First-principles data

cadmium thioindate [Fd-3m, no. 227]
functional: r2SCAN+rVV10
calculated Eg (direct): 1.93 eV
expt.: smallest direct gap = 2.62 eV (300 K, absorption)

strontium niobium oxide (Sr₂₂Nb₁₀O₄₇) [P1, no. 1]
functional: r2SCANh
calculated Eg (direct): 4.09 eV
calculated band gap with SOC: 4.00 eV
density ρ: 4.93 g/cm³
decomposition energy ΔEd (compound minus competing phases): 60 meV atom⁻¹

GaCuTeS [I2₁2₁2₁, no. 24]
functional: HSEsol
calculated Eg (direct): 1.36 eV
calculated band gap with SOC: 1.22 eV
density ρ: 5.46 g/cm³
decomposition energy ΔEd (compound minus competing phases): 63 meV atom⁻¹

VSbO5 [Cc]
functional: r2SCANh
calculated Eg (direct): 3.48 eV
density ρ: 4.35 g/cm³
decomposition energy ΔEd (compound minus competing phases): 208 meV atom⁻¹

thallium tantalum oxide (Tl₃TaO₄) [Imm2, no. 44]
functional: r2SCANh
calculated Eg (direct): 3.91 eV
calculated band gap with SOC: 3.29 eV
density ρ: 8.31 g/cm³
decomposition energy ΔEd (compound minus competing phases): 42 meV atom⁻¹

calcium lead telluride (CaPb₃Te₄) [Cmmm, no. 65]
functional: HSE06
calculated Eg (direct): 1.34 eV

cesium vanadium fluoride (Cs₃VF₈) [P6₃mc, no. 186]
functional: r2SCANh
calculated Eg (direct): 2.59 eV
calculated band gap with SOC: 2.56 eV
density ρ: 4.34 g/cm³
decomposition energy ΔEd (compound minus competing phases): 9 meV atom⁻¹

ordered Ga₀.₅Al₀.₅Sb [I-42d, no. 122]
functional: HSE06
calculated Eg (direct): 1.57 eV